First-principles data

Within r²SCAN+rVV10, troilite iron(II) sulfide is found to have a density of 4.92 g/cm³, an energy above competing phases of -28 meV/atom and a cohesive energy of 4.53 eV/atom. Measurements on it find a density of 4.8 g/cm³ (troilite). Measurements on FeS (phase not stated) find a cohesive energy of 792 kJ/mol (heats of formation).
AlFe2Mn2B4 in Immm, orthorhombic was studied in r2SCAN meta-GGA, where its largest atomic moment equals 2.18 μB, its magnetisation equals 0.00 T, its size of the spin polarisation at Fermi level equals 0.00 % and its lead of parallel spins over the best other order equals -30 meV per magnetic atom.
Within HSE06 hybrid DFT, TlCuFe2Se2S2 in P2 is found to have a calculated least direct gap of 1.96 eV and a calculated band gap with spin-orbit coupling of 1.94 eV.
Within r2SCAN meta-GGA, Al3Ru4Fe in P4/mmm, tetragonal is found to have a bulk modulus of 225 GPa.